formula, case, method, remark, result
adsorbate-free NiAl(110), "ordered monolayer of the alcohol C8H18O (R-OH → RO* + ½ H2, R = octyl), 3.46 × 10¹⁴ molecules/cm², 2 per cell", optB88-vdW on rev-vdW-DF2 geometries, not checked against measurements, monolayer formation energy per molecule from the uncoated substrate and the vapor (negative values favorable) -1.81 eV
"bare tetragonal SrTiO3(001), SrO-ended", "ordered monolayer of the phosphonic acid C12H27O3P (R-PO(OH)2 → RPO3H* + H*, R = dodecyl, H* on a surface anion), 2.2 × 10¹⁴ molecules/cm², 2 per cell", optB88-vdW on rev-vdW-DF2 geometries, "not checked against measurements; protons moved, so the layer isn't quite the equation's product; includes a rearrangement of the surface", monolayer formation energy per molecule from the uncoated substrate and the vapor (negative values favorable) -4.71 eV
bare (111)-oriented palladium surface, "ordered monolayer of the thiol C8H18S (R-SH → RS* + ½ H2, R = octyl), 5.09 × 10¹⁴ molecules/cm², 1 per cell", r²SCAN+rVV10 on rev-vdW-DF2 geometries, not checked against measurements; r2SCAN+rVV10's magnetism here may be an artefact, monolayer formation energy per molecule from the uncoated substrate and the vapor (negative values favorable) -2.18 eV; work function of the surface without the monolayer 5.34 eV
bare (0001)-oriented ruthenium surface, "ordered monolayer of the phosphonic acid C6H2F5O3P (R-PO(OH)2 → RPO3H* + ½ H2, R = pentafluorophenyl), 3.97 × 10¹⁴ molecules/cm², 2 per cell", r²SCAN+rVV10 on rev-vdW-DF2 geometries, not checked against measurements, monolayer formation energy per molecule from the uncoated substrate and the vapor (negative values favorable) -2.93 eV; work function of the surface without the monolayer 5.17 eV
bare Ta(110), "ordered monolayer of the sulfonic acid C6H6O3S (R-SO3H → RSO3* + ½ H2, R = phenyl), 3.72 molecules per nm², 2 per cell", BEEF-vdW on rev-vdW-DF2 geometries, "not checked against measurements; a ring has leant over, and binds through its carbons", monolayer formation energy per molecule from the uncoated substrate and the vapor (negative values favorable) -2.80 eV
bare rutile GeO2(110), "ordered monolayer of the sulfonic acid C10H5F17O3S (R-SO3H → RSO3* + H*, R = 1H,1H,2H,2H-perfluorodecyl, H* on a surface anion), 3.74 molecules per nm², 2 per cell", rev-vdW-DF2, not checked against measurements; sensitive to the slab's thickness, monolayer formation energy per molecule from the uncoated substrate and the vapor (negative values favorable) -2.56 eV; SAM formation energy per area vs the unfunctionalized surface and gas-phase precursor (favorable when negative) -9.6 eV/nm²
bare (111)-oriented silver surface, "ordered monolayer of the phosphonic acid C6H7O3P (R-PO(OH)2 → RPO3* + H2, R = phenyl), 3.47 × 10¹⁴ molecules/cm², 1 per cell", BEEF-vdW on rev-vdW-DF2 geometries, not checked against measurements, monolayer formation energy per molecule from the uncoated substrate and the vapor (negative values favorable) -0.06 eV; work function of the surface without the monolayer 4.63 eV
"4H-SiC(0001), with one OH on each top Si atom", "ordered monolayer of the aminosilane C16H37NSi (O-H* + R-SiMe2(NMe2) → O-SiMe2R* + HNMe2, R = dodecyl), 3.05 molecules per nm², 1 per cell", r²SCAN+rVV10 on rev-vdW-DF2 geometries, not checked against measurements; on the hexagonally stacked one of this polytype's two terraces; the reference surface relaxed to a lower form, monolayer formation energy per molecule from the uncoated substrate and the vapor (negative values favorable) -0.93 eV
bare Rh(111), "ordered monolayer of the thiol C11H24S (R-SH → RS* + ½ H2, R = undecyl), 4.6 molecules per nm², 2 per cell", optB88-vdW on rev-vdW-DF2 geometries, not checked against measurements, monolayer formation energy per molecule from the uncoated substrate and the vapor (negative values favorable) -3.14 eV
bare (111)-oriented aluminum surface, "ordered monolayer of the thiol C6HF5S (R-SH → RS* + ½ H2, R = pentafluorophenyl), 4.15 × 10¹⁴ molecules/cm², 2 per cell", r²SCAN+rVV10 on rev-vdW-DF2 geometries, not checked against measurements; a thicker slab binds a little more weakly, monolayer formation energy per molecule from the uncoated substrate and the vapor (negative values favorable) -1.38 eV
adsorbate-free MgO(100), "ordered monolayer of the amine C8H19N (R-NH2 → RNH2*, R = octyl), 4.55 × 10¹⁴ molecules/cm², 2 per cell", r²SCAN+rVV10 on rev-vdW-DF2 geometries, not checked against measurements, monolayer formation energy per molecule from the uncoated substrate and the vapor (negative values favorable) -1.31 eV
H-capped Ge(111) (every first-layer Ge bearing a single H), "ordered monolayer of the alkene C8H8 (Ge-H* + R-CH=CH2 → Ge-CH2CH2R*, R = phenyl), 3.61 × 10¹⁴ molecules/cm², 2 per cell", rev-vdW-DF2, not checked against measurements, monolayer formation energy per molecule from the uncoated substrate and the vapor (negative values favorable) -1.54 eV; SAM formation energy per area vs the unfunctionalized surface and gas-phase precursor (favorable when negative) -5.6 eV/nm²
bare TiO2(110) in the rutile structure, "ordered monolayer of the amine C6H7N (R-NH2 → RNH2*, R = phenyl), 2.61 × 10¹⁴ molecules/cm², 1 per cell", BEEF-vdW on rev-vdW-DF2 geometries, not checked against measurements; sensitive to the slab's thickness, monolayer formation energy per molecule from the uncoated substrate and the vapor (negative values favorable) -1.15 eV
bare (110)-oriented copper surface, "ordered monolayer of the carboxylic acid C11H5F17O2 (R-COOH → RCOO* + ½ H2, R = 1H,1H,2H,2H-perfluorodecyl), 2.79 × 10¹⁴ molecules/cm², 1 per cell", rev-vdW-DF2, not checked against measurements; a thicker slab binds a little more weakly, monolayer formation energy per molecule from the uncoated substrate and the vapor (negative values favorable) -1.71 eV; SAM formation energy per area vs the unfunctionalized surface and gas-phase precursor (favorable when negative) -4.8 eV/nm²
"bare WC(0001), ending in W", "ordered monolayer of the carboxylic acid C7H6O2 (R-COOH → RCOO* + ½ H2, R = phenyl), 4.55 × 10¹⁴ molecules/cm², 2 per cell", rev-vdW-DF2, not checked against measurements, monolayer formation energy per molecule from the uncoated substrate and the vapor (negative values favorable) -2.39 eV; SAM formation energy per area vs the unfunctionalized surface and gas-phase precursor (favorable when negative) -10.9 eV/nm²; work function of the surface without the monolayer 5.12 eV
theta-TaN(0001) terminated by Ta, "ordered monolayer of the carboxylic acid C7H6O2 (R-COOH → RCOO* + ½ H2, R = phenyl), 4.48 × 10¹⁴ molecules/cm², 2 per cell", BEEF-vdW on rev-vdW-DF2 geometries, "not checked against measurements; the uncoated surface has a lower, rebuilt form; a carboxylate has bent over, and binds through its carbon too; a packing with broken molecules is lower, so the layer may not last", monolayer formation energy per molecule from the uncoated substrate and the vapor (negative values favorable) -2.72 eV
bare SnO2(110) in the rutile structure, "ordered monolayer of the alcohol C18H38O (R-OH → RO* + H*, R = octadecyl, H* on a surface anion), 2.33 × 10¹⁴ molecules/cm², 1 per cell", rev-vdW-DF2, not checked against measurements; sensitive to the slab's thickness, monolayer formation energy per molecule from the uncoated substrate and the vapor (negative values favorable) -3.27 eV; SAM formation energy per area vs the unfunctionalized surface and gas-phase precursor (favorable when negative) -7.6 eV/nm²
α-quartz SiO2(10-10) with 7.6 vicinal silanols per nm², "ordered monolayer of the aminosilane C12H29NSi (O-H* + R-SiMe2(NMe2) → O-SiMe2R* + HNMe2, R = octyl), 2.55 molecules per nm², 2 per cell", rev-vdW-DF2, not checked against measurements, monolayer formation energy per molecule from the uncoated substrate and the vapor (negative values favorable) -1.11 eV; SAM formation energy per area vs the unfunctionalized surface and gas-phase precursor (favorable when negative) -2.8 eV/nm²
bare (0001)-oriented cobalt surface, "ordered monolayer of the alcohol C12H26O (R-OH → RO* + ½ H2, R = dodecyl), 3.81 × 10¹⁴ molecules/cm², 1 per cell", rev-vdW-DF2, not checked against measurements, monolayer formation energy per molecule from the uncoated substrate and the vapor (negative values favorable) -1.72 eV; SAM formation energy per area vs the unfunctionalized surface and gas-phase precursor (favorable when negative) -6.6 eV/nm²; work function of the surface without the monolayer 5.22 eV
adsorbate-free RuAl(110), "ordered monolayer of the thiol C8H18S (R-SH → RS* + ½ H2, R = octyl), 3.99 × 10¹⁴ molecules/cm², 1 per cell", optB88-vdW on rev-vdW-DF2 geometries, not checked against measurements; r2SCAN+rVV10's magnetism here may be an artefact, monolayer formation energy per molecule from the uncoated substrate and the vapor (negative values favorable) -2.94 eV
clean (001) surface of monoclinic HfO2, "ordered monolayer of the sulfonic acid C10H5F17O3S (R-SO3H → RSO3* + H*, R = 1H,1H,2H,2H-perfluorodecyl, H* on a surface anion), 2.53 × 10¹⁴ molecules/cm², 2 per cell", rev-vdW-DF2, not checked against measurements; the surface may rebuild to a lower form; includes a rearrangement of the surface, monolayer formation energy per molecule from the uncoated substrate and the vapor (negative values favorable) -3.65 eV; SAM formation energy per area vs the unfunctionalized surface and gas-phase precursor (favorable when negative) -9.2 eV/nm²
bare Ir(111), "ordered monolayer of the phosphonic acid C18H39O3P (R-PO(OH)2 → RPO3H* + ½ H2, R = octadecyl), 3.93 molecules per nm², 1 per cell", optB88-vdW on rev-vdW-DF2 geometries, not checked against measurements; a thicker slab probably binds a little more strongly, monolayer formation energy per molecule from the uncoated substrate and the vapor (negative values favorable) -3.47 eV
bare (110)-oriented niobium surface, "ordered monolayer of the thiol C8H18S (R-SH → RS* + ½ H2, R = octyl), 3.72 × 10¹⁴ molecules/cm², 2 per cell", rev-vdW-DF2, not checked against measurements, monolayer formation energy per molecule from the uncoated substrate and the vapor (negative values favorable) -3.34 eV; SAM formation energy per area vs the unfunctionalized surface and gas-phase precursor (favorable when negative) -12.4 eV/nm²; work function of the surface without the monolayer 4.70 eV
bare hexagonal La2O3(0001), "ordered monolayer of the carboxylic acid C13H26O2 (R-COOH → RCOO* + H*, R = dodecyl, H* on a surface anion), 4.99 molecules per nm², 2 per cell", rev-vdW-DF2, not checked against measurements; includes a rearrangement of the surface, monolayer formation energy per molecule from the uncoated substrate and the vapor (negative values favorable) -2.45 eV; SAM formation energy per area vs the unfunctionalized surface and gas-phase precursor (favorable when negative) -12.2 eV/nm²